First-principles data

We ran rigid-ion Morse (force field) on orthorhombic Sr2BaO3 in Immm, No. 71 and found that its G_Hill is 36.21 GPa, its Hill-averaged Young's modulus is 92.22 GPa, its VRH Poisson's ratio is 0.273, its polycrystalline longitudinal elastic wave velocity vl is 4.609 km s⁻¹, its aggregate shear-wave velocity VS is 2.574 km s⁻¹ and its Debye characteristic temperature from elastic data is 324.0 K. We ran PET-MAD-S 1.6+D3(BJ) (machine-learned potential) on rhombohedral Al5Ga3Sb8 in R3m, No. 160 and found that its G_Hill is 26.87 GPa, its Hill-averaged Young's modulus is 68.77 GPa, its elastic tensor component C11 is 93.40 GPa, its elastic tensor component C12 is 33.82 GPa, its elastic tensor component C13 is 28.31 GPa and its elastic tensor component C33 is 100.4 GPa. We ran PET-MAD-S 1.6 (machine-learned potential) on tetragonal In2CuAgTe4 in I-42m, No. 121 and found that its G_Hill is 15.69 GPa, its Hill-averaged Young's modulus is 42.05 GPa, its elastic tensor component C11 is 55.96 GPa, its elastic tensor component C12 is 38.78 GPa, its elastic tensor component C13 is 37.54 GPa and its elastic tensor component C33 is 55.38 GPa. We ran MACE-MPA-0 (machine-learned potential) on tetragonal Cu2Pd3Ni3Pt4 in I4/mmm, No. 139 and found that its G_Hill is 65.26 GPa, its Hill-averaged Young's modulus is 175.6 GPa, its highest Γ-point phonon frequency of the simulation cell is 223.4 cm⁻¹, its energy of mixing ΔE_mix (reference states: Pt2Pd3Cu and Pt2Ni3Cu, both in space group P4/mmm) is 13.82 meV per atom, its VRH Poisson's ratio is 0.345 and its polycrystalline longitudinal elastic wave velocity vl is 4.448 km s⁻¹. We ran PET-OMAD-S (machine-learned potential) on rhombohedral CuRh4 in R-3m, No. 166 and found that its G_Hill is 138.6 GPa, its Hill-averaged Young's modulus is 352.4 GPa, its elastic tensor component C11 is 483.9 GPa, its elastic tensor component C12 is 161.5 GPa, its elastic tensor component C13 is 139.4 GPa and its elastic tensor component C33 is 462.1 GPa. When NbFeIrAl in F-43m is calculated with PET-OMat-S (machine-learned potential), the G_Hill is 38.35 GPa, the Hill-averaged Young's modulus is 108.7 GPa, the elastic tensor component C11 is 229.0 GPa, the elastic tensor component C12 is 213.3 GPa, the elastic tensor component C44 is 93.46 GPa and the VRH Poisson's ratio is 0.417. When hexagonal PdYAs in P63mc, No. 186 is calculated with SevenNet-0 (machine-learned potential), the G_Hill is 25.25 GPa, the Hill-averaged Young's modulus is 69.13 GPa, the elastic tensor component C11 is 159.7 GPa, the elastic tensor component C12 is 116.8 GPa, the elastic tensor component C13 is 65.50 GPa and the elastic tensor component C33 is 78.59 GPa. We ran MACE-MPA-0 (machine-learned potential) on Ru2CuAl3 in Cmmm and found that its G_Hill is 103.7 GPa, its Hill-averaged Young's modulus is 261.0 GPa, its VRH Poisson's ratio is 0.259, its polycrystalline longitudinal elastic wave velocity vl is 6.683 km s⁻¹, its aggregate shear-wave velocity VS is 3.813 km s⁻¹ and its Debye characteristic temperature from elastic data is 530.5 K. When Cu7Zn2 in P-62m is calculated with MACE-MPA-0 (machine-learned potential), the G_Hill is 38.96 GPa, the Hill-averaged Young's modulus is 105.6 GPa, the elastic tensor component C11 is 197.5 GPa, the elastic tensor component C12 is 99.23 GPa, the elastic tensor component C13 is 74.87 GPa and the elastic tensor component C33 is 200.0 GPa. We ran PET-OMat-S (machine-learned potential) on TiVWFe7Co2 in Cm and found that its G_Hill is 52.74 GPa, its Hill-averaged Young's modulus is 137.1 GPa, its highest Γ-point phonon frequency of the simulation cell is 325.0 cm⁻¹, its energy of mixing ΔE_mix (reference states: TiVWCo9 and TiVWFe9, both in space group R3m) is 2.701 meV per atom, its VRH Poisson's ratio is 0.300 and its polycrystalline longitudinal elastic wave velocity vl is 4.382 km s⁻¹. We ran PET-OMat-S (machine-learned potential) on orthorhombic Co5Ta in Cmmm, No. 65 and found that its G_Hill is 98.36 GPa, its Hill-averaged Young's modulus is 252.6 GPa, its VRH Poisson's ratio is 0.284, its polycrystalline longitudinal elastic wave velocity vl is 5.389 km s⁻¹, its aggregate shear-wave velocity VS is 2.961 km s⁻¹ and its Debye characteristic temperature from elastic data is 432.5 K. We ran PET-OMat-S (machine-learned potential) on monoclinic AuCu2Ba4 in C2/m, No. 12 and found that its G_Hill is 7.53 GPa, its Hill-averaged Young's modulus is 19.67 GPa, its highest Γ-point phonon frequency of the simulation cell is 115.7 cm⁻¹, its VRH Poisson's ratio is 0.306, its polycrystalline longitudinal elastic wave velocity vl is 2.273 km s⁻¹ and its aggregate shear-wave velocity VS is 1.200 km s⁻¹. We ran r²SCAN on rhombohedral NiMgO3 in R-3, No. 148 and found that its G_Hill is 102.0 GPa, its Hill-averaged Young's modulus is 259.6 GPa, its elastic tensor component C11 is 343.6 GPa, its elastic tensor component C12 is 137.7 GPa, its elastic tensor component C13 is 117.9 GPa and its elastic tensor component C33 is 287.7 GPa. We ran MACE-MPA-0 (machine-learned potential) on orthorhombic Zn2CdMg2Se5 in Imm2, No. 44 and found that its G_Hill is 18.92 GPa, its Hill-averaged Young's modulus is 50.13 GPa, its VRH Poisson's ratio is 0.325, its polycrystalline longitudinal elastic wave velocity vl is 4.103 km s⁻¹, its aggregate shear-wave velocity VS is 2.090 km s⁻¹ and its Debye characteristic temperature from elastic data is 234.4 K. We ran PBEsol on rhombohedral ZnK4Sb2 in R-3m, No. 166 and found that its G_Hill is 5.81 GPa, its Hill-averaged Young's modulus is 15.25 GPa, its elastic tensor component C11 is 24.58 GPa, its elastic tensor component C12 is 7.80 GPa and its elastic tensor component C13 is 5.92 GPa. When Hf2ZnN in R-3m is calculated with MACE-MPA-0 (machine-learned potential), the G_Hill is 76.23 GPa, the Hill-averaged Young's modulus is 197.4 GPa, the elastic tensor component C11 is 272.3 GPa, the elastic tensor component C12 is 100.3 GPa, the elastic tensor component C13 is 115.3 GPa and the elastic tensor component C33 is 239.7 GPa. We ran MACE-MPA-0 (machine-learned potential) on orthorhombic Sr4SiGeO8 in Cmmm, No. 65 and found that its G_Hill is 77.43 GPa, its Hill-averaged Young's modulus is 191.7 GPa, its highest Γ-point phonon frequency of the simulation cell is 716.5 cm⁻¹, its energy of mixing ΔE_mix (reference states: Sr2SiO4 and Sr2GeO4, both in space group I4/mmm) is -1.631 meV per atom, its VRH Poisson's ratio is 0.237 and its polycrystalline longitudinal elastic wave velocity vl is 6.499 km s⁻¹. When orthorhombic V2SrBa3O8 in Amm2, No. 38 is calculated with PET-OMat-S (machine-learned potential), the G_Hill is 51.29 GPa, the Hill-averaged Young's modulus is 130.0 GPa, the highest Γ-point phonon frequency of the simulation cell is 759.0 cm⁻¹, the energy of mixing ΔE_mix (reference states: Sr2VO4 and Ba2VO4, both in space group I4/mmm) is 10.99 meV per atom, the VRH Poisson's ratio is 0.267 and the polycrystalline longitudinal elastic wave velocity vl is 5.356 km s⁻¹. When Fe8Pt in I4/mmm is calculated with PET-OMat-S (machine-learned potential), the G_Hill is 74.23 GPa, the Hill-averaged Young's modulus is 192.0 GPa, the elastic tensor component C11 is 214.9 GPa, the elastic tensor component C12 is 122.3 GPa, the elastic tensor component C13 is 126.5 GPa and the elastic tensor component C33 is 213.7 GPa. When monoclinic Ni2CoRu3 in Cm, No. 8 is calculated with MACE-MPA-0 (machine-learned potential), the G_Hill is 125.7 GPa, the Hill-averaged Young's modulus is 321.3 GPa, the VRH Poisson's ratio is 0.278, the polycrystalline longitudinal elastic wave velocity vl is 6.214 km s⁻¹, the aggregate shear-wave velocity VS is 3.445 km s⁻¹ and the Debye characteristic temperature from elastic data is 491.9 K. When LiCaAs in P4/nmm is calculated with MACE-MPA-0+D3(BJ) (machine-learned potential), the G_Hill is 34.84 GPa, the Hill-averaged Young's modulus is 84.35 GPa, the elastic tensor component C11 is 104.4 GPa, the elastic tensor component C12 is 20.87 GPa, the elastic tensor component C13 is 30.54 GPa and the elastic tensor component C33 is 69.19 GPa. When orthorhombic AlV3Ti2 in Amm2, No. 38 is calculated with PET-MAD-S 1.6 (machine-learned potential), the G_Hill is 39.78 GPa, the Hill-averaged Young's modulus is 108.0 GPa, the highest Γ-point phonon frequency of the simulation cell is 375.3 cm⁻¹, the VRH Poisson's ratio is 0.358, the polycrystalline longitudinal elastic wave velocity vl is 5.928 km s⁻¹ and the aggregate shear-wave velocity VS is 2.791 km s⁻¹. When hexagonal Ti6BP2 in P-62m, No. 189 is calculated with PET-OMat-S (machine-learned potential), the G_Hill is 101.4 GPa, the Hill-averaged Young's modulus is 249.1 GPa, the elastic tensor component C11 is 285.1 GPa, the elastic tensor component C12 is 95.01 GPa, the elastic tensor component C13 is 89.05 GPa and the elastic tensor component C33 is 257.4 GPa. When monoclinic LuHOS in P21/m, No. 11 is calculated with PBEsol, the G_Hill is 34.60 GPa, the Hill-averaged Young's modulus is 90.61 GPa, the VRH Poisson's ratio is 0.310, the polycrystalline longitudinal elastic wave velocity vl is 4.382 km s⁻¹, the aggregate shear-wave velocity VS is 2.301 km s⁻¹ and the Debye characteristic temperature from elastic data is 316.1 K.